Simulation summary

With MS2, we obtain for AgCrSeTe (R3m, No. 160) (+3% biaxial strain in the (0001) plane, other dimensions held) a net magnetization of 0.8 μB per atom.

Calculations on LiBiO3 (R3c, No. 161) with DFT (PBE) yield a ΔHf of -1.2 eV atom⁻¹.